Simulation summary

Within HSEsol+SOC, 2H-TaS₂ is found to have a computed energy gap of 0.0 eV.
1T-VTe₂ (P-3m1) was studied in HSEsol, where its magnetization M equals 0.5 μB per atom.
SnHfSr₂O₆ (C2/m) was studied in MACE-MPA-0 (machine-learned potential) (remark: without LO-TO splitting), where its highest-frequency Γ mode without LO–TO splitting equals 734 1/cm.
Within GGA-PBEsol, MoTlF6 (R-3) is found to have a volume of 22 Å^3/atom.
Ga2Al5As4Sb3 (R3m) was studied in GGA-PBEsol, where its volume equals 25 Å^3/atom.
Within HSE, Hf₄N₃ (C2/m) (-3% isotropic strain within the (001) plane) is found to have a volume of 13 Å^3/atom.
Within r²SCAN, Zr₄AsSe₅ (C2/m) (-2.4% isotropic strain within the (001) plane) is found to have an electronic density of states near the Fermi level (within about 0.2 eV) of 0.379 states/eV per atom, a strain energy of 13.58 meV/atom and a mean in-plane stress σ_∥ (positive = tensile) of -3.908 GPa.
AlCu₅Ir (R3m) was studied in HSE, where its volume equals 13 Å^3/atom.
Within r²SCAN, Al₂InN₂Sb (Cm) is found to have an electronic density of states near the Fermi level (within about 0.2 eV) of 0.181 states/eV per atom.
Fe4Co6Pd5Pt (P-1) was studied in GGA-PBEsol, where its calculated density equals 10.86 g/cm^3.
Within WC, Ag3LaAs2 (P-3m1) is found to have a reflectance at 589 nm of 52.83 %, a RI at 589 nm of 3.628, a k (589 nm) of 3.058, a RI at 193 nm of 1.460 and a k (193 nm) of 2.021.
CuMgO₂ (I4mm) (with the lattice vectors of MgSnO₂) was studied in LDA, where its c44 equals -5.73 GPa.
Within LDA, CrV₂B₆ (P6/mmm) (remark: doubtful) is found to have a formation enthalpy of -0.7 eV per atom.
Ga₇NP₃As₃ (R3m) (P = 4.5 GPa) was studied in HSE, where its computed energy gap equals 0.0 eV.
Within GGA-PBEsol, MnFe2PdNi2 (Pmmm) is found to have an a-axis length of 2.567 Å, a lattice constant b of 3.554 Å, a lattice constant c of 7.653 Å, a calculated density of 9.284 g/cm^3, a mean nearest-neighbor separation of 2.469 Å and a shortest center-to-vertex distance in the Pd coordination polyhedron of 2.567 Å.
U2Rh2Sn (P4/mbm) (+4.5% biaxial strain in the (001) plane) was studied in PET-OMat-S (machine-learned potential), where its strain energy equals 31.29 meV/atom and its mean in-plane stress σ_∥ (positive = tensile) equals 5.444 GPa.